First-principles data

formula	symmetry	functional	result
CsTlO2	R-3m	DFT (LDA)	stiffness matrix element C33 149.8 GPa; stiffness matrix element C44 27.10 GPa; ν_VRH 0.347; polycrystalline longitudinal sound velocity 3.847 km s⁻¹; transverse wave speed c_T in a polycrystalline solid 1.863 km s⁻¹; Debye temperature Θ_D from the average sound velocity 241.1 K
trigonal ZrVInC	P-3m1	DFT-PBEsol	stiffness matrix element C33 228.1 GPa; stiffness matrix element C44 90.95 GPa; ν_VRH 0.233; polycrystalline longitudinal sound velocity 5.909 km s⁻¹; transverse wave speed c_T in a polycrystalline solid 3.486 km s⁻¹; Debye temperature Θ_D from the average sound velocity 461.2 K
rhombohedral La2Pd3Ge	R-3m	DFT-PBEsol	stiffness matrix element C33 173.4 GPa; stiffness matrix element C44 19.37 GPa; ν_VRH 0.368; polycrystalline longitudinal sound velocity 4.099 km s⁻¹; transverse wave speed c_T in a polycrystalline solid 1.874 km s⁻¹; Debye temperature Θ_D from the average sound velocity 234.2 K
CaPtSiGe2	I4mm	DFT-PBEsol	stiffness matrix element C33 147.9 GPa; stiffness matrix element C44 38.70 GPa; free-carrier plasma energy averaged over all directions 4.981 eV; in-plane Drude plasma frequency 5.205 eV; bare c-axis plasma frequency ω_p,c 4.500 eV; orientation-averaged ρλ product 16.12 10⁻¹⁶ Ω m²